DFT results

CsRbSiTe3 in C2/m, No. 12 by r2SCAN+rVV10 → V/N 41.9 Å3/atom
intermetallic Ba2Pd3Ag14 in R-3m, No. 166 by r2SCAN → calculated bandgap 0.00 eV
Sr7Ge2Te3 in C2/m, No. 12 by r2SCAN+rVV10 → heat of formation -1.23 eV/atom
intermetallic Sc4Os3In in Cmmm, No. 65 by r2SCAN → heat of formation -0.49 eV/atom
SrIn2S4 in Fddd by HSE06 → calculated direct band gap 3.22 eV, calculated SOC-corrected band gap 3.19 eV
Ba4SiTe2 in I-42d, (112) surface by r2SCAN → E_surf 0.47 J/m2
Ti2MoB6 (titanium molybdenum boride) in P6/mmm, No. 191 by r2SCAN → density 5.55 g/cm³, formation energy with respect to competing phases 32 meV per atom, cohesive energy of the solid 6.64 eV/atom, total density of states (TDOS) at E_F 0.30 per eV per atom
WTeO6 in R-3, (01-12) surface by r2SCAN (remark: may be polar) → E_surf 1.74 J/m2
RbHf4N5 (rubidium hafnium nitride) in R-3m, No. 166 by r2SCAN+rVV10 → density 10.98 g/cm³, formation energy with respect to competing phases 24 meV per atom, cohesive energy of the solid 6.91 eV/atom, total density of states (TDOS) at E_F 0.16 per eV per atom
LuCo2P2 (lutetium cobalt phosphide) in I4/mmm, No. 139, (0 0 1) face by r2SCAN → E_surf 1.61 J/m2
Hg4(HF)(OH)4F4 in P2_1, No. 4 by r2SCAN+rVV10 → V/N 12.1 Å3/atom
BiIn3(BO3)4 in R-3c, No. 167 by r2SCAN → heat of formation -2.19 eV/atom